Computed values

compound & symmetry & system & method & remark & solute-induced relative change in the ideal shear strength (ISS) of the host [%] \\
\hline
indium phosphide (InP) & F$\bar{4}$3m & ordered substitutional alloy with B occupying 1/8 of the In sites, electrically neutral F$\bar{4}$3m cell of In$_{7}$BP$_{8}$, shear loading along [11$\bar{2}$] on (111), fully relaxed apart from the imposed shear & r2SCAN & not checked against measurements; earlier instabilities weren't tested & -7.6 \\